titanium orthosilicate (TiSiO4) (space group Cmmm), (010)-oriented surface, 12.6 Å slab by r²SCAN → valence band maximum below the vacuum level 7.96 eV